Crystal & Symmetry & System & experiment & Method & Remark & Result \\
\hline
FrRbH2 & No. 123 & - & - & r2SCAN+rVV10 & - & formation energy per atom -0.23 eV/atom \\
Au8In2Sn & Immm & - & - & r²SCAN & - & reflectivity (450 nm) 65 %; reflectivity (550 nm) 72 %; reflectivity (633 nm) 74 %; reflectivity (650 nm) 75 % \\
Tl2FeCl4 & No. 4 & - & - & r2SCAN+U+rVV10 & - & mh* (∥ b) 7.5 m0; effective mass of holes in the a direction 9.8 m0 \\
copper trifluoride (CuF3) & No. 167 & - & - & r²SCAN & - & mean Bader basin volume V_Bader of Cu 6.9 Å3; mean Bader basin volume V_Bader of F 12.5 Å3 \\
SrScAu2 & No. 123 & - & - & r²SCAN & - & real part of the dielectric function at 633 nm -2.3; ε″(633 nm) 8.4 \\
CaIrZn11 & No. 12 & - & - & r²SCAN & - & formation energy per atom -0.22 eV/atom \\
Na2CaNpSe4 & No. 10 & Mössbauer signal from 237Np nuclei & - & r2SCAN+rVV10 & - & isomer shift at Np nuclei (NpAl2 standard) 0.00 mm/s \\
NiAgSb4 & P21/c & - & - & r²SCAN & - & Fermi-level density of states 0.53 per eV per atom \\
FeAsTe & P21/c & - & - & GW (G0W0 from r2SCAN) & - & computed energy band gap 0.99 eV \\
Li2V(AsO4)(CO3) & No. 11 & - & - & r2SCAN shifted to the HSE06 gap & - & static index of refraction (electronic only) 1.69; clamped-ion dielectric permittivity ε(∞) 2.85; refractive index n (λ = 589 nm) 1.71; long-wavelength birefringence 0.058; birefringence Δn at 589 nm 0.063; Abbe coefficient 44 \\
La2FePt3Ge4 & No. 115 & - & - & r²SCAN & - & average QTAIM charge of La 1.64 e; average QTAIM charge of Fe 0.29 e; average QTAIM charge of Pt -1.25 e; average QTAIM charge of Ge 0.05 e \\
Tl2ReCl5F & No. 107 & - & - & HSE06 & - & computed smallest direct band-gap energy Eg,dir 2.97 eV \\
Y5SiTe4 & No. 87 & - & - & r2SCAN+rVV10 & - & real part of the dielectric function at 633 nm 6.4; ε″(633 nm) 5.2 \\
KVO2(IO3)2·H2O & No. 19 & - & - & r²SCAN & - & C44 8.7 GPa; C55 20.2 GPa; C66 18.5 GPa \\
AgZn7Al12 & No. 148 & - & - & r²SCAN & - & unscreened Drude ħω_p 7.09 eV; minimum principal-axis bare plasma energy ħω_p,min 6.50 eV; lowest plasmon energy 14.35 eV; −Re(ε)/Im(ε) at a wavelength of 633 nm 2.6; solar absorptance at zero transmittance 10 %; daylight transmission at 10 nm thickness 11 % \\
SrAu5In & No. 119 & - & - & r²SCAN & - & dNN(Au–In) 2.74 Å; shortest Au–Au bond length 2.81 Å; dNN(Sr–Au) 3.16 Å \\
Y3Ni13B2 & No. 191 & - & Debye temperature 374 K (from data over 0.3-300 K) & r²SCAN & metallic, and in good metals electrons carry most of the heat & B/G 2.05; speed of longitudinal sound waves 6.01 km/s; shear wave velocity 3.27 km/s; average sound speed v_avg 3.65 km/s; Debye temperature θD 467 K; glass limit of κ_lat 1.3 W m-1 K-1 \\
Ti2W3Si4 & No. 14 & - & - & r²SCAN & - & computed Eg^SOC 0.00 eV \\
CaAl2Te4 & No. 66 & - & - & r2SCAN+rVV10 & - & modulus of the aluminum nuclear quadrupole coupling e²Qq/h 1.64 MHz; Al NQR frequency ν_NQR (highest line) 0.459 MHz \\
Ba2AuHfSe5 & No. 36 & - & - & r2SCAN+rVV10 & - & N(EF) with SOC 0.18 per eV per atom \\
Cs4PoO5 & No. 79 & - & - & r2SCAN shifted to the HSE06 gap & - & ordinary index no at 589 nm (E ⊥ c) 1.92; refractive index along the c axis at 589 nm 1.78 \\
Li2CrUS4 & No. 10 & - & - & HSE06 & - & computed smallest direct band-gap energy Eg,dir 1.06 eV \\
Y10CoAl3 & No. 194 & - & - & r²SCAN & - & computed energy band gap 0.00 eV \\
Gd4RuCd & No. 216 & - & - & r²SCAN & - & dNN(Gd–Ru) 2.76 Å; shortest Cd–Cd bond length 3.07 Å; dNN(Gd–Cd) 3.32 Å \\